First-principles data

Formula, Symmetry, Case, experiment, Theory, Remark, me* [m0]
C5FeS5, C2/c, at p = 6 GPa, -, DFT-r2SCAN, -, 3.81
Mg2HfZrN4, P2/m, -, -, LDA+U, doubtful, 0.32
SiH4, I-43m, -2.4% (111) biaxial strain, -, r²SCAN+rVV10, doubtful, 0.78
InGaAl2BP5, Cm, -, -, mBJ, -, 0.42
Sr2CaSe3, Cmcm, -, -, DFT-HSE06, doubtful, 0.53
CsSrBi, P4/nmm, -, -, PBEsol+D3(BJ), -, 0.16
Na4TeO5, I4, -0.5% (110) biaxial strain, -, DFT-r2SCAN, -, 0.51
CaAlF5, Immm, with the lattice vectors of CaCoF5, -, DFT-PBEsol, -, 0.58
hexagonal ZnTe, P63mc, -, "ZnTe (cubic, F-43m): electron mass = 0.122 m_e", DFT (LDA), -, 0.09
ScTlS2, R-3m, -, -, DFT-PBEsol, -, 0.87
K3BSb2, C2/c, -, -, DFT-PBEsol, -, 0.73
CH6F6N3As, R-3m, -, -, r²SCAN+D3(BJ), -, 0.99
As2STe2, R-3m, -, -, optB88-vdW, -, 0.09
TeAsCl, P3m1, -, -, rev-vdW-DF2, doubtful: two programs disagree under rev-vdW-DF2, 0.18
Sr2Ca2Mg2P2BiSb, Cm, -, -, DFT-PBEsol, -, 0.29
H2Ca2O3, P-3m1, +1.6% uniaxial strain parallel to [11-20], -, HLE17, -, 0.61